Computed values

[DFT-LDA] Mn2Ga2Se5 (P-3m1), 2D sheet, 2-layer (remark: not the ground state): density of states within about 0.2 eV of the Fermi level = 0.284 states/eV per atom, largest spin moment on one atom = 4.078 μB
[hybrid DFT (HSE06)] RbZnI3 (C2/m): lattice constant a = 13.78 Å, lattice constant b = 10.81 Å, lattice constant c = 6.050 Å, density = 3.925 g/cm³, mean distance to the nearest neighbour = 2.853 Å, β of the conventional cell = 93.26 °
[PET-OMat-S (machine-learned potential)] GaB5N6 (P-62m) (remark: doubtful: it includes the strain energy of another functional's geometry): formation energy = -0.97 eV/atom
[DFT (PBEsol)] InGa4Sb5(100) slab (I-4), 14.7 Å thick film: electron affinity = 4.21 eV
[DFT (r2SCAN)] InCr4NiSe8 (I-4m2), I substituting for Se (next to 3 Cr and 1 Ni), 1 in 16 (remark: doubtful): density of states within about 0.4 eV of the Fermi level = 0.280 states/eV per atom, spin polarisation near the Fermi level = 91.42 %, net spin moment of the cell = 22.96 μB, largest spin moment on one atom = 3.206 μB
[SCAN] Ta3NbW8 (P3m1), neutral Vac_Ta (next to 1 Nb and 7 W), 36-atom host supercell: density of states within about 0.4 eV of the Fermi level = 0.512 states/eV per atom
[DFT (r2SCAN)] IrNiCu2(110) slab (P4mm), 7.4 Å thick film: work function = 4.95 eV
[r²SCAN+D3(BJ)] HfZr4Se10 (C2/m), neutral Vac_Se (site 3 of 5), 30-atom host supercell (remark: doubtful: the moment doesn't fit the electron count, so bands are partly filled on this k-mesh): net spin moment of the cell = 1.098 μB, largest spin moment on one atom = 0.280 μB
[MACE-MPA-0 (machine-learned potential)] Pb4S3Se (P21/m), (010) surface, 6.3 Å film: surface energy = 0.39 J/m2
[DFT (r2SCAN)] YPt2Pd (P4/mmm), neutral Vac_Y, pure-element reservoirs, 32-atom supercell: formation energy = 5.80 eV
[DFT (r2SCAN)] VMoMn4 (F-43m), neutral vanadium antisite on the Mo site, 24-atom host supercell: mean outward shift of the defect site's first shell of neighbours = -0.016 Å, largest shift of a host atom = 0.018 Å
[hybrid DFT (HSE06)] AgHg2AlSe4 (I-42m): computed band gap = 0.94 eV
[DFT (r2SCAN)] RbNbCl6 (R-3), (11-20) surface, 4.7 Å film: electron affinity = 5.10 eV
[DFT (r2SCAN)] YScPt2 (P21/m), Co_Pt (10-fold site), site fraction 1/16: substitution energy = 2.76 eV
[HISS+SOC] Sn2GeSe4 (C2/m): volume = 25.6 Å³/atom
[EAM (force field)] Pt4NiAlCo4 (Cmmm): shear modulus (Hill average) = 57.25 GPa, Young's modulus (Hill average) = 156.7 GPa, highest zone-centre vibration of the computed cell = 310.0 cm⁻¹, Poisson's ratio (Hill average) = 0.369, longitudinal speed of sound in a polycrystal = 4.410 km/s, transverse speed of sound in a polycrystal = 2.012 km/s
[DFT (r2SCAN)] La2ScAg(110) slab (P4mm), 20.1 Å thick film: surface energy = 0.79 J/m2
[PET-OMat-S (machine-learned potential)] Cr3Ge (Pm-3n), Ni substituting for Ge, 1 in 8: substitution energy = 0.83 eV
[DFT (PBEsol)] TiMoN(100) slab (P4/nmm), 7.6 Å thick film: computed band gap = 0.00 eV
[DFT (PBEsol)] YSc2InN4 (Pmmm), neutral Ar_i, pure-element reservoirs, 32-atom supercell: formation energy = 9.22 eV
[r²SCAN+D3(BJ)-ATM] Ti2Ta4Nb (P-1): density of states within about 0.2 eV of the Fermi level = 1.313 states/eV per atom
[PBEsol+D3(BJ)] Cd2Zn3S2Te3 (Cm), In_Cd (next to 4 Te), site fraction 1/6 (remark: doubtful: the moment doesn't fit the electron count, so bands are partly filled on this k-mesh): net spin moment of the cell = 0.574 μB, largest spin moment on one atom = 0.070 μB
[r²SCAN+D3(BJ)] Sn2Mo2S7Te (Cm), Nb_Mo, site fraction 1/6: density of states within about 0.4 eV of the Fermi level = 0.368 states/eV per atom
[hybrid DFT (HSE06)] BaAuIn3 (I4mm): density of states within about 0.2 eV of the Fermi level = 0.350 states/eV per atom